First-principles data

freestanding HfO2 membrane with (011) faces and 7 cation layers, derived from the polar oIII polymorph (Pca2_1), c as the polar axis, unpassivated / one-shot HSE06 on r2SCAN+rVV10 orbitals and geometries (remark: not checked against measurements; includes the effect of the field from its faces' net charge; it may have no barrier to the lower form; only metastable) / excess energy per surface area (mean of both faces, relative to the crystal): 1.756 J/m² / energy relative to the bulk monoclinic (P21/c) phase: 653.5 meV per cation
freestanding Hf0.5Zr0.5O2 membrane with (011) faces and 4 cation layers, derived from the polar oIII polymorph (Pca2_1), c-axis polarization, alternating hafnium and zirconium planes, uncovered surfaces / one-shot HSE06 on r2SCAN+rVV10 orbitals and geometries (remark: not checked against measurements; includes the effect of the field from its faces' net charge; it may have no barrier to the lower form; only metastable) / excess energy per surface area (mean of both faces, relative to the crystal): 1.646 J/m² / energy relative to the bulk monoclinic (P21/c) phase: 1028.6 meV per cation
freestanding ZrO2 membrane with (001) faces and 6 cation layers, derived from the polar oIII polymorph (Pca2_1), polar c axis, 1×2 supercell, 1 OH⁻ adsorbed on the positive surface and as many H⁺ on the negative surface per 53 Å² cell / HSE06 on r2SCAN+rVV10 geometries (remark: not checked against measurements; includes the effect of the field from its faces' net charge) / excess energy per surface area (mean of both faces, relative to the crystal and free H2O at 0 K): 1.335 J/m² / energy relative to the bulk monoclinic (P21/c) phase and free H2O at 0 K: 433.5 meV per cation